Simulation summary

With PBE, we obtain for orthorhombic CoNi₂Pd (Cmmm) (in the CoNi₂Cu lattice) a calculated band gap of 0.0 eV. Calculations on an isolated sheet of LaOBiS₂ with PBE yield a calculated band gap of 0.9 eV.